Simulation summary

Ca2InGaN2 (P4mm) | SevenNet-0 (machine-learned potential) | G_VRH 28.96 GPa | Young's modulus (Voigt–Reuss–Hill average) 75.26 GPa | C11 96.34 GPa | C12 40.12 GPa | C13 45.19 GPa | C33 111.9 GPa
HfTiV2Se2Te6 (P1) | HSE06+D3(BJ) | net magnetic moment μ 0.26 μ_B/atom
Y2Ga2Se (R-3m), under biaxial strain of +3% in the (0001) plane, other dimensions fixed | GGA-PBEsol | electronic density of states near the Fermi level (within about 0.2 eV) 0.268 states/eV per atom | strain energy E_s 24.09 meV per atom | average in-plane normal stress (+ tensile, − compressive) 5.716 GPa
ordered Zn0.2Cd0.2Hg0.6S0.4Te0.6 (Pm), +0.5% isotropic strain within the (001) plane | MACE-MPA-0 (machine-learned potential) | atomic volume 31.5 Å³/atom
Ba2ZnSeO6 (Fm-3m) | r²SCAN+D3(BJ) (remark: doubtful: the gap is so narrow that the bands may be crossed or inverted) | computed E_g 0.09 eV
ordered HgS0.75Te0.125Se0.125 (Pm) | PET-OMAD-S (machine-learned potential) | heat of formation -0.17 eV/atom
wolframite-type InNbO4, +0.5% uniaxial strain parallel to [010] | r²SCAN | distance from Nb to its farthest first-shell neighbor 2.158 Å | average lateral strain -0.154 %
Ag3CuRu2 (Amm2) | CHGNet 0.3.0 (machine-learned potential) | atomic volume 15.9 Å³/atom
MnNi2Al4 (R-3m) | GGA-PBEsol | heat of formation -0.50 eV/atom
K2Li2HfTe4 (C2/m) | r²SCAN | G_VRH 16.13 GPa | Young's modulus (Voigt–Reuss–Hill average) 40.13 GPa | Poisson's ratio ν_H in the Hill approximation 0.244 | longitudinal acoustic velocity (polycrystalline average) 3.157 km/s | polycrystalline shear wave velocity 1.837 km/s
YNi4B (P6/mmm), +0.5% isotropic strain within the (0001) plane | SevenNet-l3i5 (machine-learned potential) | atomic volume 12.5 Å³/atom
CoNi (Pmma) | HSE12 | net magnetic moment μ 1.34 μ_B/atom [experiment: Co0.5Ni0.5 (alloy, Fm-3m): saturation moment per atom 1.14 μB]
TiCr5In2 (P-4m2) | r²SCAN | atomic volume 14.3 Å³/atom
Hf2IrSi2 (C2/m), at a pressure of 2 GPa | r²SCAN | distance from Hf to its farthest first-shell neighbor 3.429 Å | volumetric strain -1.000 %
Ba3CdO4 (Amm2) | Hartree-Fock | median of the optical transition energies 17.51 eV
DyRbSe2 (R-3m) | GGA-PBEsol | average band velocity magnitude at E_F 0.439 10⁵ m/s | degree of spin polarisation around E_F -99.68 % | maximum local spin moment 4.799 Bohr magnetons